Computed values

ZrSSe, two-dimensional (2D) nanosheet, bilayer, parallel stacking, S over Zr / PBE+D3(BJ) / cell length a: 3.691 Å / average distance from each atom to its closest neighbor: 2.598 Å / vertical distance between the top and bottom atoms: 9.113 Å / distance between the centres of the two layers: 6.064 Å